Calculated properties

Calculations on NaAlP<sub>2</sub>S<sub>6</sub> [Fdd2] with r2SCAN (remark: signs depend on the cell's orientation) yield an ionic Pockels coefficient r42 of 0.08 pm/V.
Calculations on moissanite-6H (SiC) with r2SCAN (remark: signs depend on the cell's orientation) yield an ionic Pockels coefficient r33 of -0.67 pm/V.
Calculations on AlN [F-43m] with r2SCAN (remark: signs depend on the cell's orientation) yield an ionic Pockels coefficient r41 of 0.77 pm/V.
With r2SCAN, we obtain for AlPO<sub>4</sub> [I-4] (remark: signs depend on the cell's orientation) an ionic Pockels coefficient r13 of -0.12 pm/V and an ionic Pockels coefficient r51 of 0.07 pm/V.
Calculations on ordered In<sub>0.25</sub>Al<sub>0.75</sub>N [Cm] with r2SCAN (remark: signs depend on the cell's orientation) yield an ionic Pockels coefficient r13 of 0.90 pm/V, an ionic Pockels coefficient r51 of 0.83 pm/V, an ionic Pockels coefficient r11 of 0.58 pm/V, an ionic Pockels coefficient r21 of -0.74 pm/V, an ionic Pockels coefficient r53 of 0.32 pm/V and an ionic Pockels coefficient r33 of -0.48 pm/V.
Calculations on GaAl3N4 [P-43m] with r2SCAN (remark: signs depend on the cell's orientation) yield an ionic Pockels coefficient r41 of 0.72 pm/V.
With r2SCAN, we obtain for lithium niobate-type ZnGeO<sub>3</sub> (remark: signs depend on the cell's orientation) an ionic Pockels coefficient r13 of -0.04 pm/V.
Calculations on YAlO<sub>3</sub> [Pmc2<sub>1</sub>] with r2SCAN (remark: signs depend on the cell's orientation) yield an ionic Pockels coefficient r42 of 0.32 pm/V.